{"compound": "tetragonal YNbO4", "space_group": "I41/a", "system": "-1.5% uniaxial strain along [001]", "method": "r²SCAN", "remark": "without LO-TO splitting", "highest phonon wavenumber at q = 0 (without LO–TO splitting) [cm-1]": 799, "experiment": "unstrained YNbO4 (M fergusonite (monoclinic), C2/c): highest zone-centre phonon 832 cm⁻¹ (Raman-active modes only, Raman spectroscopy)"}
{"compound": "rhombohedral Al2Ga2InN5", "space_group": "#160", "method": "PBEsol", "remark": "without LO-TO splitting", "highest phonon wavenumber at q = 0 (without LO–TO splitting) [cm-1]": 803}
{"compound": "hexagonal AgRbS", "space_group": "#187", "method": "MACE-MPA-0 (machine-learned potential)", "remark": "without LO-TO splitting", "highest phonon wavenumber at q = 0 (without LO–TO splitting) [cm-1]": 167}
{"compound": "tetragonal Ge2LaPdZn", "space_group": "#119", "system": "+2% (110) biaxial strain", "method": "r²SCAN", "remark": "without LO-TO splitting", "highest phonon wavenumber at q = 0 (without LO–TO splitting) [cm-1]": 213}
{"compound": "AgAuCl4", "space_group": "C2/c", "system": "-1% biaxial strain in the (001) plane", "method": "HSE06+D3(BJ)", "remark": "without LO-TO splitting", "highest phonon wavenumber at q = 0 (without LO–TO splitting) [cm-1]": 367}
{"compound": "monoclinic Al4N3P", "space_group": "#8", "system": "+2.25% shear deformation between [010] and [100]", "method": "PET-OMat-S (machine-learned potential)", "remark": "without LO-TO splitting", "highest phonon wavenumber at q = 0 (without LO–TO splitting) [cm-1]": 629}
{"compound": "tetragonal Au3Hf2", "space_group": "#129", "system": "using the Ti2Au3 cell parameters", "method": "MACE-MPA-0 (machine-learned potential)", "remark": "without LO-TO splitting", "highest phonon wavenumber at q = 0 (without LO–TO splitting) [cm-1]": 178}
{"compound": "monoclinic BiK2S4Y", "space_group": "#10", "method": "HISS+SOC", "remark": "without LO-TO splitting", "highest phonon wavenumber at q = 0 (without LO–TO splitting) [cm-1]": 274}
{"compound": "trigonal CdCuNaS2", "space_group": "#156", "method": "PBEsol", "remark": "without LO-TO splitting", "highest phonon wavenumber at q = 0 (without LO–TO splitting) [cm-1]": 263}
{"compound": "orthorhombic Cu2Na2SSe", "space_group": "#38", "method": "r2SCAN+D3(BJ)-ATM", "remark": "without LO-TO splitting", "highest phonon wavenumber at q = 0 (without LO–TO splitting) [cm-1]": 426}
{"compound": "cubic AuPt7", "space_group": "#225", "method": "EAM (force field)", "remark": "without LO-TO splitting", "highest phonon wavenumber at q = 0 (without LO–TO splitting) [cm-1]": 159}
{"compound": "tetragonal CuPd2Pt", "space_group": "#123", "system": "using the Pd2PtAu cell parameters", "method": "EAM (force field)", "remark": "without LO-TO splitting", "highest phonon wavenumber at q = 0 (without LO–TO splitting) [cm-1]": 173}